Computed values

Within r2SCAN, an YIr₂B₂(010) slab (Fddd, #70) (B-terminated, with YIr₂ beneath) is found to have a directionally averaged tensile surface stress of 2.6 N/m.